Calculations on Mo2Fe3Ge in R-3m, #166 with r2SCAN yield a d(log moment)/d(log volume) of 0.99 and a bulk modulus of 206 GPa.